1. HfZrO4 in Pc, No. 7, strontium–vacancy complex (Sr_Hf–V_O), polar orthorhombic phase, Hf and Zr in alternate (001) planes, charge +1, spin 1/2, on the O site with 2 Hf and 1 Zr at a mean 2.11 Å, about C1 symmetry, nucleus: Sr with 7 O at 2.30 to 2.72 Å, part of the defect, 2.65 Å from the atom with the most spin: hybrid DFT (HSE06) (remark: this charge is never the stable one; the isotropic part lacks core polarization) principal ⁸⁷Sr hyperfine value (smallest in size) -0.42 MHz, principal ⁸⁷Sr hyperfine value (middle in size) -0.44 MHz, principal ⁸⁷Sr hyperfine value (largest in size) -5.46 MHz
2. tetragonal SrTiO3, aluminum–vacancy complex (Al_Ti–V_O), charge +2, spin 1/2, on the O site with 4 Sr and 2 Ti at a mean 2.49 Å, about C1 symmetry, nucleus: Sr with 11 O at 2.64 to 2.80 Å, 2.67 Å from the atom with the most spin: hybrid DFT (HSE06) (remark: some of the distortion may be the host's own; the isotropic part lacks core polarization) principal ⁸⁷Sr hyperfine value (smallest in size) 5.32 MHz, principal ⁸⁷Sr hyperfine value (middle in size) 5.93 MHz, principal ⁸⁷Sr hyperfine value (largest in size) 6.92 MHz